{"formula": "Ag₂CdSiS₃Se", "sg": "Cm", "xc": "DFT-HSE06", "E_form [eV atom⁻¹]": -0.5}